Simulation summary

* gaseous Sr(OH)2⁺, doublet, cation of: dihydroxostrontium: ωB97X-D3(BJ) Sr–O interatomic distance (central atom to ligand) 2.198 angstrom, angle O-Sr-O 61 °